{"formula": "rhombohedral PdNiGe2Si2", "sg": "R-3m, No. 166", "case": "on the lattice of CoNiGe2Si2", "xc": "r2SCAN", "average nearest-neighbor distance [angstrom]": 2.338, "average Pd-site bond length (8 nearest neighbors) [angstrom]": 2.409}
{"formula": "RbCaH2F", "sg": "P4/mmm", "case": "+1.6% uniaxial strain along [100], other dimensions held", "xc": "r2SCAN", "average nearest-neighbor distance [angstrom]": 2.432, "shortest bond length from Ca to its first coordination sphere [angstrom]": 2.232, "largest Ca–ligand distance in the first coordination shell [angstrom]": 2.282}
{"formula": "hexagonal antiperovskite Ba3NBi", "case": "on the lattice of Ba3NSb", "xc": "HSE06", "average nearest-neighbor distance [angstrom]": 2.891, "average Bi-site bond length (12 nearest neighbors) [angstrom]": 3.926}
{"formula": "orthorhombic zirconium vanadium aluminum nitride Zr2VAlN2", "sg": "Imm2, No. 44", "case": "on the lattice of Ti2VAlN2", "xc": "r2SCAN", "average nearest-neighbor distance [angstrom]": 2.001, "average Zr-site bond length (3 nearest neighbors) [angstrom]": 2.079}
{"formula": "orthorhombic Ta-Pd compound TaPd3", "sg": "Pmmn, No. 59", "case": "on the lattice of TaNi3", "xc": "r2SCAN", "average nearest-neighbor distance [angstrom]": 2.529, "average Pd-site bond length (12 nearest neighbors) [angstrom]": 2.569}
{"formula": "hexagonal La-Sc-Ni-In compound LaScNi4In2", "sg": "P-6m2, No. 187", "case": "on the lattice of LaYNi4In2", "xc": "r2SCAN", "average nearest-neighbor distance [angstrom]": 2.657, "average Sc-site bond length (14 nearest neighbors) [angstrom]": 2.987}
{"formula": "hexagonal tin lead silicide Sn2PbSi", "sg": "P-6m2, No. 187", "case": "-3% uniaxial strain along [0001], other dimensions held", "xc": "r2SCAN", "average nearest-neighbor distance [angstrom]": 2.660, "shortest bond length from Si to its first coordination sphere [angstrom]": 2.369, "largest Si–ligand distance in the first coordination shell [angstrom]": 2.685}
{"formula": "VMoC2", "sg": "R3m", "case": "on the lattice of TiMoC2", "xc": "r2SCAN", "average nearest-neighbor distance [angstrom]": 2.140, "average V-site bond length (6 nearest neighbors) [angstrom]": 2.143}
{"formula": "orthorhombic lanthanum yttrium gold germanide LaYAuGe", "sg": "Amm2, No. 38", "case": "on the lattice of LaYRhGe", "xc": "PBEsol", "remark": "doubtful", "average nearest-neighbor distance [angstrom]": 2.742, "average Au-site bond length (3 nearest neighbors) [angstrom]": 2.715}
{"formula": "orthorhombic cobalt aluminum germanide Co3Al2Ge2", "sg": "Immm, No. 71", "case": "on the lattice of Co3Ga2Ge2", "xc": "r2SCAN", "average nearest-neighbor distance [angstrom]": 2.387, "average Al-site bond length (12 nearest neighbors) [angstrom]": 2.646}
{"formula": "tetragonal W-Pt-Al compound WPt2Al", "sg": "P4/mmm, No. 123", "case": "on the lattice of WRh2Al", "xc": "PBEsol", "average nearest-neighbor distance [angstrom]": 2.602, "average Pt-site bond length (12 nearest neighbors) [angstrom]": 2.701}
{"formula": "monoclinic Cr2CP2", "sg": "C2/m, No. 12", "case": "on the lattice of V2CP2", "xc": "rVV10", "average nearest-neighbor distance [angstrom]": 2.205, "average Cr-site bond length (3 nearest neighbors) [angstrom]": 2.042}
{"formula": "monoclinic nickel cobalt silicide NiCoSi2", "sg": "P2_1, No. 4", "case": "on the lattice of IrCoSi2", "xc": "r2SCAN", "average nearest-neighbor distance [angstrom]": 2.367, "average Ni-site bond length (13 nearest neighbors) [angstrom]": 2.623}
{"formula": "orthorhombic Al2B3N5", "sg": "Imm2, No. 44", "case": "+2% biaxial strain in the (001) plane, other dimensions held", "xc": "r2SCAN", "average nearest-neighbor distance [angstrom]": 1.658, "shortest bond length from Al to its first coordination sphere [angstrom]": 1.843, "largest Al–ligand distance in the first coordination shell [angstrom]": 1.890}
{"formula": "monoclinic HfZrTi2Ni4Ge4", "sg": "Pm, No. 6", "case": "+2.25% shear strain between [010] and [001]", "xc": "HSE06", "average nearest-neighbor distance [angstrom]": 2.420, "shortest bond length from Zr to its first coordination sphere [angstrom]": 2.487, "largest Zr–ligand distance in the first coordination shell [angstrom]": 2.534}
{"formula": "hexagonal lanthanum palladium copper germanide La2PdCuGe2", "sg": "P-6m2, No. 187", "case": "on the lattice of La2NiCuGe2", "xc": "r2SCAN", "average nearest-neighbor distance [angstrom]": 2.691, "average Pd-site bond length (3 nearest neighbors) [angstrom]": 2.424}
{"formula": "trigonal strontium lead copper arsenide SrPbCu2As2", "sg": "P-3m1, No. 164", "case": "on the lattice of SrBaCu2As2", "xc": "r2SCAN", "average nearest-neighbor distance [angstrom]": 2.748, "average Pb-site bond length (12 nearest neighbors) [angstrom]": 3.303}
{"formula": "tetragonal rubidium lithium tungsten oxide RbLiWO4", "sg": "I-4, No. 82", "case": "-3.6% uniaxial strain along [001], other dimensions held", "xc": "HSE06", "average nearest-neighbor distance [angstrom]": 1.962, "shortest bond length from Rb to its first coordination sphere [angstrom]": 2.961, "largest Rb–ligand distance in the first coordination shell [angstrom]": 3.482}
{"formula": "tetragonal lithium silver aluminum selenide LiAgAl2Se4", "sg": "I-42m, No. 121", "case": "+5.4% shear strain between [110] and [001]", "xc": "r2SCAN", "average nearest-neighbor distance [angstrom]": 2.447, "shortest bond length from Al to its first coordination sphere [angstrom]": 2.403, "largest Al–ligand distance in the first coordination shell [angstrom]": 2.423}
{"formula": "tetragonal Mg-Pt compound Mg2Pt", "sg": "I4/mcm, No. 140", "case": "on the lattice of Mg2Ni", "xc": "r2SCAN", "average nearest-neighbor distance [angstrom]": 2.644, "average Pt-site bond length (10 nearest neighbors) [angstrom]": 2.644}
{"formula": "trigonal BaSrCa2O2Se2", "sg": "P3m1, No. 156", "case": "on the lattice of BaSrCa2O2S2", "xc": "HSE06", "average nearest-neighbor distance [angstrom]": 2.382, "average Se-site bond length (3 nearest neighbors) [angstrom]": 2.756}
{"formula": "cubic Hf-Ni compound HfNi3", "sg": "Pm-3m, No. 221", "case": "on the lattice of HfIr3", "xc": "r2SCAN", "average nearest-neighbor distance [angstrom]": 2.787, "average Ni-site bond length (12 nearest neighbors) [angstrom]": 2.787}
{"formula": "monoclinic Sn3S4Se2", "sg": "C2/m, No. 12", "case": "-4.5% uniaxial strain along [010], other dimensions held", "xc": "r2SCAN+D3(BJ)", "average nearest-neighbor distance [angstrom]": 2.573, "shortest bond length from Se to its first coordination sphere [angstrom]": 2.641, "largest Se–ligand distance in the first coordination shell [angstrom]": 2.702}
{"formula": "CsIn4Br5", "sg": "I4/m", "case": "on the lattice of CsIn4I5", "xc": "r2SCAN", "average nearest-neighbor distance [angstrom]": 3.133, "average Br-site bond length (6 nearest neighbors) [angstrom]": 3.576}
{"formula": "tetragonal Zr2CO", "sg": "P4mm, No. 99", "case": "on the lattice of Zr2CN", "xc": "r2SCAN", "average nearest-neighbor distance [angstrom]": 2.276, "average O-site bond length (6 nearest neighbors) [angstrom]": 2.347}
{"formula": "cubic hafnium indium nitride Hf3InN", "sg": "Pm-3m, No. 221", "case": "on the lattice of Ti3InN", "xc": "r2SCAN", "average nearest-neighbor distance [angstrom]": 2.267, "average Hf-site bond length (2 nearest neighbors) [angstrom]": 2.094}
{"formula": "orthorhombic actinium lutetium sulfide AcLuS3", "sg": "Cmcm, No. 63", "case": "on the lattice of AcLuSe3", "xc": "HSE06", "average nearest-neighbor distance [angstrom]": 2.824, "average S-site bond length (2 nearest neighbors) [angstrom]": 2.793}
{"formula": "tetragonal Hf-Ti-Mn-Au compound HfTiMnAu", "sg": "P4mm, No. 99", "case": "on the lattice of HfTiMnNi", "xc": "r2SCAN", "average nearest-neighbor distance [angstrom]": 2.591, "average Au-site bond length (14 nearest neighbors) [angstrom]": 2.879}
{"formula": "monoclinic In5P2As2Sb", "sg": "Cm, No. 8", "case": "+1.6% uniaxial strain along [100], other dimensions held", "xc": "r2SCAN", "average nearest-neighbor distance [angstrom]": 2.619, "shortest bond length from P to its first coordination sphere [angstrom]": 2.580, "largest P–ligand distance in the first coordination shell [angstrom]": 2.604}
{"formula": "triclinic MnSc2S2Se2", "sg": "P1, No. 1", "xc": "HSE06", "remark": "doubtful: two programs disagree under PBEsol", "average nearest-neighbor distance [angstrom]": 2.479}
{"formula": "hexagonal ordered Mg0.5Zn1.5Ag", "sg": "P6/mmm, No. 191", "case": "on the lattice of MgPd2Zn3", "xc": "r2SCAN", "average nearest-neighbor distance [angstrom]": 2.625, "average Ag-site bond length (6 nearest neighbors) [angstrom]": 2.596}
{"formula": "CsCuC2", "sg": "P4/mmm", "case": "on the lattice of RbCuC2", "xc": "r2SCAN", "average nearest-neighbor distance [angstrom]": 1.891, "average Cs-site bond length (8 nearest neighbors) [angstrom]": 3.244}